Simulation summary

[PBEsol] KNaLaNbO₅ (100) (P4/nmm), t_film = 11.5 Å: electron affinity = 1.21 eV
[r²SCAN+D3(BJ)] Sb₄Se₃ (R-3m), neutral V_Se defect (6-fold site), Sb-rich limit, 28-atom supercell: formation energy = 1.55 eV
[HISS] Y₂Pt₃Cu (10-10) (P6₃/mmc), t_film = 14.1 Å: calculated band gap = 0.00 eV
[DSH] AlSb (F-43m), W substituting for Al, 1 in 27: net spin moment of the cell = 1 μB, largest spin moment on one atom = 0.882 μB
[PBEsol] In₄Bi (001) (C2/m), t_film = 16.5 Å: work function = 3.98 eV
[MACE-MPA-0 (machine-learned potential)] YPt₆Ga (P4/mmm), neutral V_Pt defect (next to 2 Ga, 8 Pt and 2 Y), pure-element reservoirs, 32-atom supercell: formation energy = 1.27 eV
[HSE06] GaSF, neutral V_Ga defect in a sheet, periodic cell with 48 atoms (remark: doubtful): electron affinity = 5.87 eV
[PET-OMat-S (machine-learned potential)] Ag₅AuSn₂ (Amm2) (remark: doubtful: the cell and its end members may not have kept one structure): energy of mixing from Au3Sn and Ag3Sn in the Cmcm structure = -3.814 meV/atom
[HSE06] BaCuSi₂O₆ (I4/mmm): calculated gap between filled and empty levels = 3.726 eV, largest spin moment on one atom = 0.743 μB
[PBEsol] La₂NiGa₆ (110) (Fm-3m), t_film = 6.2 Å: work function = 3.92 eV
[r²SCAN+rVV10] Ti₂TaNi₂Al₅ (P4/mbm), neutral Ta_Ni defect, periodic cell with 40 atoms: density of states within about 0.4 eV of the Fermi level = 0.570 states/eV per atom
[LAK] tetragonal Pt₃Al (P4/mbm), Bi_Pt defect (site 3 of 3), 1 out of 24: density of states within about 0.4 eV of the Fermi level = 0.406 states/eV per atom
[TASK] GaSBr (Pmn21): calculated smallest direct gap = 3.606 eV
[HSE06] GdTaO₄ (P2/c), Cd_Gd defect, 1 out of 4: calculated widest gap near the Fermi level = 4.913 eV, calculated gap between filled and empty levels = 0.173 eV, net spin moment of the cell = 20 μB, largest spin moment on one atom = 6.842 μB
[PET-MAD-S 1.6 (machine-learned potential)] Hf3Ta3NbC7 (I4mm): formation energy = -0.90 eV/atom
[HSE06] Ti3ZnCN (P-3m1), B substituting for C, 1 in 8: density of states within about 0.4 eV of the Fermi level = 0.309 states/eV per atom
[HSE06] AuPd₄Sn (Pm): calculated band gap = 0.00 eV
[r²SCAN+D3(BJ)-ATM] β-ZnMoO₄, Pd_Zn defect, 1 out of 4: substitution energy = 3.14 eV
[HSE06] BaScCuSe3 (P21/m), (010) surface, 4.0 Å film: calculated band gap = 3.09 eV
[WC] VPd₃ (P6₃/mmc): density of states within about 0.2 eV of the Fermi level = 0.818 states/eV per atom, spin polarisation near the Fermi level = 60.73 %, largest spin moment on one atom = 0.977 μB
[r²SCAN] Cr₂Pd₃Pt₃ (Fmmm) (remark: doubtful: a label or description may not fit the structure that was computed): orbital moment of the most magnetic element = 0.080 μB
[r²SCAN] Cu₃Sn (P6₃/mmc), Au_Sn defect, 16.7% Au doping: lattice constant a = 5.461 Å, lattice constant c = 4.293 Å, mean distance from the doped site to its 12 nearest neighbours = 2.699 Å, change in volume per atom = -1.379 %
[r²SCAN+rVV10] Mg2IrInO6 (R3), Ni substituting for Ir, 1 in 4 (remark: not the ground state): substitution energy = 0.19 eV
[HISS] Hf5Si4 (P41212), Sn substituting for Si (site 1 of 2), 1 in 16: density of states within about 0.4 eV of the Fermi level = 0.395 states/eV per atom
[PBEsol] Ca5MgGa2 (Fmmm), neutral Ga-on-Ca antisite (14-fold site), 32-atom cell: density of states within about 0.4 eV of the Fermi level = 0.821 states/eV per atom
[HSE06] YGaF6 (Fm-3m): calculated smallest direct gap = 8.996 eV
[HSE06] MnSn₄Te₅ (I4), neutral V_Te defect (next to 2 Mn and 4 Sn), periodic cell with 30 atoms (remark: not the ground state; doubtful: the moment doesn't fit the electron count, so bands are partly filled on this k-mesh): calculated gap between filled and empty levels = 0.000 eV, net spin moment of the cell = 13.5 μB, largest spin moment on one atom = 4.646 μB
[r²SCAN] Zr₃IrGa₅ (P31m), neutral V_Ga defect (12-fold site), periodic cell with 27 atoms: density of states within about 0.4 eV of the Fermi level = 0.371 states/eV per atom
[rMS-RPBEl] IrCuAl₂ (Cmme): density of states within about 0.4 eV of the Fermi level = 0.086 states/eV per atom
[r²SCAN] Sn₃As₂S₆ (10-11) (P-3), t_film = 4.4 Å: electron affinity = 4.00 eV
[LDA] Ca₂PbBr₆ (C2/m), two-dimensional crystal, thickness of 2 layers: ionization energy = 7.48 eV
[LDA] FeB-type ZrGe, Ga_Ge defect, 1 out of 16: density of states within about 0.4 eV of the Fermi level = 0.348 states/eV per atom